Calculated properties

Cs2TiO3 [Cmcm] was studied in r2SCAN, where its density equals 4.28 g/cm³, its E$_{compound}$ − E$_{competing}$ phases equals 13 meV atom⁻¹ and its cohesive energy equals 5.03 eV atom⁻¹.

Zr2BiSb3 [P21/m] was studied in r2SCAN, where its density equals 8.42 g/cm³, its E$_{compound}$ − E$_{competing}$ phases equals 35 meV atom⁻¹, its cohesive energy equals 4.11 eV atom⁻¹ and its DOS(E$_{F}$) equals 0.21 per eV per atom.

Within r2SCAN+rVV10, Bi$_{2}$Mn$_{2}$Ba [No. 139] is found to have a density of 7.54 g/cm³, an E$_{compound}$ − E$_{competing}$ phases of -9 meV atom⁻¹ and a cohesive energy of 3.39 eV atom⁻¹.

SnSrBaO$_{4}$ [No. 12] was studied in r2SCAN, where its density equals 6.18 g/cm³, its E$_{compound}$ − E$_{competing}$ phases equals 14 meV atom⁻¹ and its cohesive energy equals 5.25 eV atom⁻¹.